Compound  Symmetry  Case  Method  Remark  Result
In₃Ir  P4₂/mnm  Al_In (8-fold site), 1 in 24  BEEF-vdW  -  density of states within about 0.4 eV of the Fermi level 0.300 states/eV per atom
Pd₇Pt₂(11-20) surface  P-31m  9.5 Å film  r2SCAN+D3(BJ)  -  surface energy 2.28 J/m2
ZrSeTe  -  isolated sheet  HSE12  doubtful  ionization energy 5.29 eV
TaBi₂NaO₆  R3  Ta_Na×, 40-atom cell, from the pure elements  r2SCAN  doubtful  formation energy 1.50 eV
IrNb  P4/mmm  Ca_Ir, 1 in 16  r2SCAN  -  lattice constant a 2.891 Å; lattice constant c 3.875 Å; mean distance from the doped site to its 12 nearest neighbours 2.960 Å; change in volume per atom 2.305 %
ScPt6Zn  P4/mmm  Mg substituting for Zn, 1 in 4  BEEF-vdW  -  density of states within about 0.4 eV of the Fermi level 0.761 states/eV per atom
Cu₄Pt₂Co  P1  -  r2SCAN  -  net magnetic moment 0.32 μB/atom
ZrVS4  Pc  -  PBEsol+DMFT  -  largest lasting moment of a d shell in the paramagnet 1.129 μB; largest instantaneous moment of a d shell 1.958 μB; mass enhancement of the quasiparticles 2.789
trigonal barium disilicide  P-3m1  Sc_Ba, 11.1% Sc  N12  -  density of states within about 0.4 eV of the Fermi level 0.403 states/eV per atom
HgAgRbSe₂(010) surface  C2/m  6.6 Å film  PBEsol  -  surface energy 0.24 J/m2
Ga₂InTe₄  I-42m  -  PET-OMAD-S (machine-learned potential)  doubtful: it relaxed to a cell whose proportions differ from the given one's by over 8%  lowest optical phonon at the zone centre (negative if imaginary) 37.73 cm⁻¹
Sn₃VS₃Se₅  Pm  -  HSE06+D3(BJ)  doubtful: the run may have ended in a false, metastable or unconverged electronic or spin state  calculated band gap 0.00 eV
La₂PTe  Pmmn  -  HSE06  -  calculated band gap 0.00 eV
Hg₂SiTe₄  I-42m  V_Si×, 35-atom cell, from the pure elements  vdW-DF2  doubtful: it includes the strain energy of another functional's geometry  formation energy 1.20 eV
ZnIr₂Sc₃  P4/mmm  Ir_Zn×, 24-atom cell  PBEsol  -  density of states within about 0.4 eV of the Fermi level 0.460 states/eV per atom
SnSc₆Mg  P-6m2  -  rSCAN  -  density of states within about 0.4 eV of the Fermi level 1.337 states/eV per atom
MoAl5  P6322  Be substituting for Al (site 1 of 3), 1 in 40  HSE06  -  substitution energy 0.88 eV
AuMgKSe₂  P2/c  Mgᵢ×, 30-atom cell, from the pure elements  PET-OMat-S (machine-learned potential)  -  formation energy 0.39 eV
Ga₃ZnY  I4mm  -  r2SCAN  -  lattice constant a 4.192 Å; lattice constant c 10.51 Å; density 6.538 g/cm³; mean distance to the nearest neighbour 2.585 Å; shortest distance between two atoms 2.363 Å
MoW₄Nb  P3m1  V_Mo×, 36-atom cell, from the pure elements  PBEsol  doubtful  formation energy 4.28 eV
Pd₄Sr₂P₃  I-4m2  -  PBEsol  -  formation energy -0.93 eV/atom
Sc3ZrN4  Cmmm  O substituting for N (next to 4 Sc and 2 Zr), 1 in 16  r2SCAN  -  lattice constant a 6.389 Å; lattice constant b 9.021 Å; lattice constant c 3.195 Å; mean distance from the doped site to its 6 nearest neighbours 2.299 Å; change in volume per atom -0.156 %
MoNb₂(001) surface  I4/mmm  4.9 Å film  MS-B86bl  -  work function 3.42 eV
NiPd₂Sb₆  P-31m  -  r2SCAN  -  density of states within about 0.2 eV of the Fermi level 0.363 states/eV per atom